r2SCAN run on Ta7Nb5 (Cmmm), Ti(Nb) (site 3 of 3), 1 in 10 finished: substitution energy = 0.17 eV
r2SCAN+D3(BJ) run on 4H(a)-TaSe2, Nb(Ta) (site 1 of 3), 1 in 12 finished: substitution energy = -0.18 eV
HSE06 run on kyanite (Al2SiO5) (P-1), Ru(Al) (site 1 of 4), 1 in 8 finished: substitution energy = 6.29 eV
rMS-RPBEl run on CoCuAl (F-43m), Pt substituting for Cu, 1 in 8 (remark: doubtful: it includes the strain energy of another functional's geometry) finished: substitution energy = -3.00 eV
MACE-MPA-0 (machine-learned potential) run on ordered MoS1.25Se0.5Te0.25, Cl(Se) (site 2 of 2) in a sheet, 1 in 8 finished: substitution energy = 0.13 eV
PET-OMAD-S (machine-learned potential) run on Pd2Te3 (R-3c), S(Te), 1 in 18 finished: substitution energy = 0.14 eV
PET-OMAD-S (machine-learned potential) run on Ge5Si7 (Pm), C substituting for Ge (site 1 of 5), 1 in 10 finished: substitution energy = 1.17 eV
r2SCAN run on Ag4Zn (C2/m), Li(Ag) (next to 8 Ag and 4 Zn), 1 in 28 finished: substitution energy = -0.46 eV